Simulation summary

| Compound | Case | Theory | Remark | log10(k_des/s⁻¹) at 200 °C | log10(k_des/s⁻¹) at 300 °C | log10(k_des/s⁻¹) at 400 °C |
|---|---|---|---|---|---|---|
| Ir(C5HF6O2)(CO)2 adsorbed on Ir(100) | hfac: hexafluoroacetylacetonate | detailed balance with unit sticking on rev-vdW-DF2 | this method missed its lab check on binding energies | -18.6 | -12.1 | -7.6 |
| CH3NH2 on the mixed aluminum/ruthenium-terminated RuAl (110) surface | - | detailed balance with unit sticking on optB88-vdW//rev-vdW-DF2 | the same calculation in rev-vdW-DF2 missed its lab check on binding energies | 4.4 | 6.4 | 7.9 |
| Si/Ti-terminated Ti5Si3(0001) with adsorbed Ti(N(CH3)2)4 | - | detailed balance with unit sticking on rev-vdW-DF2 | this method missed its lab check on binding energies | -10.6 | -4.8 | -0.7 |
| SiClI3 adsorbed on Co/Si-terminated CoSi2(110) | - | detailed balance with unit sticking on optB88-vdW//rev-vdW-DF2 | the same calculation in rev-vdW-DF2 missed its lab check on binding energies | 5.1 | 7.2 | 8.6 |
| CO adsorbate on Rh(100) | - | detailed balance with unit sticking on rev-vdW-DF2 | this method missed its lab check on binding energies | -6.1 | -2.3 | 0.3 |
| AlH2(CH3O) adsorbed on Al-terminated D023-ZrAl3(110) | - | detailed balance with unit sticking on r2SCAN+rVV10//rev-vdW-DF2 | the same calculation in rev-vdW-DF2 missed its lab check on binding energies | -11.2 | -6.2 | -2.7 |
| MoOBr3* on Si-terminated Mo5Si3(110) | - | detailed balance with unit sticking on r2SCAN+rVV10//rev-vdW-DF2 | the same calculation in rev-vdW-DF2 missed its lab check on binding energies | -20.0 | -13.1 | -8.3 |
| Ti(N(CH3)2)2Cl2 adsorbed on Si-terminated C49-TiSi2(021) (axes a < c < b) | - | detailed balance with unit sticking on rev-vdW-DF2 | this method missed its lab check on binding energies; some starts fell apart, so it may be short-lived | 4.0 | 6.9 | 8.9 |
| Al(C2H5)2(dmap) adsorbed on Al/Cu-terminated θ-CuAl2(101) | dmap: 1-dimethylamino-2-propoxide | detailed balance with unit sticking on r2SCAN+rVV10//rev-vdW-DF2 | the same calculation in rev-vdW-DF2 missed its lab check on binding energies | 0.1 | 3.3 | 5.5 |
| Al(C2H5)2Cp adsorbed on Al/Cu-terminated η2-CuAl(001) (axes b < c < a) | - | detailed balance with unit sticking on rev-vdW-DF2 | this method missed its lab check on binding energies; an adsorbate's ring lies on the surface, and has nearly left its metal | 3.0 | 6.0 | 8.1 |
| SiF3CH3(ads) on HfSi(210) (Si-term., b < c < a) | - | detailed balance with unit sticking on optB88-vdW//rev-vdW-DF2 | the same calculation in rev-vdW-DF2 missed its lab check on binding energies | 9.6 | 10.6 | 11.3 |
| AlH2(N(CH3)2) on the Al-termination of Ni2Al3(10-11) | - | detailed balance with unit sticking on r2SCAN+rVV10//rev-vdW-DF2 | the same calculation in rev-vdW-DF2 missed its lab check on binding energies | -11.7 | -6.5 | -3.0 |